When lithium arsenide (Li<sub>3</sub>As) (space group P6<sub>3</sub>/mmc, #194) (fixed Li<sub>3</sub>P cell) is calculated with DFT (PBEsol), the ⟨d<sub>NN</sub>⟩ (As site, 11-fold coordination) is 2.622 Å.